Computed values

Task: estimate the PBEsol+SOC result for TaGe (F$\bar{4}$3m).
Answer: density of states within about 0.2 eV of the Fermi level 0.858 states/eV per atom and mean Fermi velocity 3.548 10⁵ m/s